First-principles data

MnP-type PdGe in Pnma, (011) surface, sites: 1
functional: RPA, on RPBE's structures
ΔE_H* (RPA): -0.15 eV

hexagonal Ni2Sn in P6_3/mmc, (11-20) slab, sites: 1
functional: RPA, on RPBE's structures
ΔE_H* (RPA): -0.65 eV
ΔE_S* (RPA): -1.78 eV
E_ads(H) − E_ads(S) (RPA): 1.13 eV

Gd2Rh2Pb in Immm, (112) surface, sites: 1
functional: RPA, on RPBE's structures
ΔE_H* (RPA): -0.61 eV

L12 Pt3Ga, (111) slab
functional: RPA, on RPBE's structures
ΔE_H* (RPA): -0.63 eV
ΔE_ads of CO at the RPA level: -1.42 eV
RPA adsorption energy of H relative to that of CO: 0.79 eV

monoclinic TiNi6Zn5 in P2/m, (001) slab, sites: 1
functional: RPA, on RPBE's structures
ΔE_H* (RPA): -0.55 eV
ΔE_S* (RPA): -1.77 eV
E_ads(H) − E_ads(S) (RPA): 1.21 eV

monoclinic Mg2Zr in C2/m, (001) slab, sites: 1
functional: RPA, on RPBE's structures
ΔE_H* (RPA): -0.55 eV

tetragonal magnesium germanium arsenide in I-42d, (110) slab, sites: 1
functional: the study of adsorption in the RPA (on RPBE's orbitals and r²SCAN+rVV10's structures)
ΔE_H* (RPA): 0.19 eV

cubic Nd3ZnN in Pm-3m, (100) slab, sites: 1
functional: RPA, on RPBE's structures
ΔE_H* (RPA): -0.84 eV

SrPdSn3 in I4mm, (112) surface, sites: 1
functional: RPA, on RPBE's structures
ΔE_H* (RPA): 0.17 eV
ΔE_ads of CO at the RPA level: -0.38 eV
RPA adsorption energy of H relative to that of CO: 0.55 eV

orthorhombic IrGe in Pnma, (011) slab, sites: 1
functional: RPA, on RPBE's structures
ΔE_H* (RPA): -0.45 eV
ΔE_ads of OH at the RPA level: -0.31 eV
RPA adsorption energy of H relative to that of OH: -0.14 eV

chalcopyrite cadmium silicon arsenide, (110) slab, sites: 1
functional: the study of adsorption in the RPA (on RPBE's orbitals and r²SCAN's structures)
ΔE_H* (RPA): 0.08 eV

MgTa2Pd9 in I4/mmm, (001) surface
functional: RPA, on RPBE's structures
ΔE_H* (RPA): -0.07 eV
ΔE_ads of CO at the RPA level: -0.80 eV
RPA adsorption energy of H relative to that of CO: 0.74 eV

tetragonal ZrPd8 in I4/mmm, (110) slab
functional: RPA, on RPBE's structures
ΔE_H* (RPA): -0.41 eV
ΔE_ads of CO at the RPA level: -1.23 eV
RPA adsorption energy of H relative to that of CO: 0.83 eV

Ni2PtCu in P4/mmm, (111) surface
functional: RPA, on RPBE's structures
ΔE_H* (RPA): -0.54 eV

MnP-type platinum monogermanide in Pnma, (011) slab, sites: 1
functional: RPA, on RPBE's structures
ΔE_H* (RPA): -0.22 eV
ΔE_ads of CO at the RPA level: -0.35 eV
RPA adsorption energy of H relative to that of CO: 0.13 eV

tetragonal Fe4Pt in I4/m, (100) slab
functional: RPA, on RPBE's structures
ΔE_H* (RPA): -0.49 eV

cubic Ti3AlC in Pm-3m, (100) slab, sites: 1
functional: RPA, on RPBE's structures
ΔE_H* (RPA): -0.81 eV

MAX-phase niobium gallium carbide, (0001) slab, sites: 1
functional: RPA, on RPBE's structures
ΔE_H* (RPA): -1.17 eV

monoclinic Pd4CuIn in C2/m, (310) slab
functional: RPA, on RPBE's structures
ΔE_H* (RPA): -0.50 eV
ΔE_ads of CO at the RPA level: -1.25 eV
RPA adsorption energy of H relative to that of CO: 0.75 eV

monoclinic ZrTiC in C2/m, (100) slab, sites: 1
functional: RPA, on RPBE's structures
ΔE_H* (RPA): -1.38 eV

monoclinic Y2Co3Ru3B4 in P2/m, (001) slab
functional: RPA, on RPBE's structures
ΔE_H* (RPA): -1.04 eV

orthorhombic ZrAsS in Immm, (011) slab, sites: 1
functional: the study of adsorption in the RPA (on RPBE's orbitals and r²SCAN+rVV10's structures)
ΔE_H* (RPA): 0.49 eV

orthorhombic Ag3Sb in Pmmn, (100) slab, sites: 1
functional: RPA, on RPBE's structures
ΔE_H* (RPA): 0.34 eV

orthorhombic CuHg2Te3 in Imm2, (010) slab, sites: 1
functional: RPA, on RPBE's structures
remark: relaxed again to a volume 10% larger than its try's
ΔE_H* (RPA): -0.10 eV
ΔE_ads of CH3 at the RPA level: 0.36 eV
RPA adsorption energy of H relative to that of CH3: -0.46 eV